| Crystal | Symmetry | Theory | Shear modulus μ [GPa] | E [GPa] |
|---|---|---|---|---|
| neodymium monosilicate | C2/c, #15 | DFT (r2SCAN) | 55 | 135 |
| La3BeN3 | P4/mmm, #123 | DFT (r2SCAN) | 63 | 160 |
| normal spinel ZnV2O4 | - | DFT (r2SCAN) | 72 | 191 |
| TiTa3S6 | P63/mcm, #193 | r2SCAN+rVV10 | 78 | 189 |
| TaNbCu2Al2 | Amm2 | DFT (r2SCAN) | 107 | 267 |
| ScWO5 | C2/c | r2SCAN+U | 22 | 54 |
| cubic Laves phase LaNi2 | - | DFT (r2SCAN) | 30 | 83 |
| ThAgSbO | P4/nmm, #129 | DFT (r2SCAN) | 49 | 126 |
| MgAlO(BO3) | Pnma, #62 | DFT (r2SCAN) | 92 | 235 |
| RbSc15O4 | P-6m2, #187 | DFT (PBEsol) | 46 | 113 |
| Cs3ZrNbAs4 | P212121, #19 | DFT (r2SCAN) | 7 | 18 |
| Zr16AsO31 | P1 | DFT (r2SCAN) | 64 | 171 |